G0W0@r²SCAN, before the exciton run on trigonal CsBiMo2O8 (space group P-3m1, No. 164) finished: one-shot GW bandgap before subtracting the exciton binding energy = 5.67 eV
r²SCAN run on monoclinic CsBTeS (space group C2/m, No. 12) finished: electronic dielectric constant = 3.86
HSE run on triclinic TaSeS3 (space group P-1, No. 2) finished: computed Eg (direct) = 1.29 eV
r²SCAN+rVV10 run on RbHg2AsBr2 (space group Amm2) finished: average volume per atom = 33.8 Å³/atom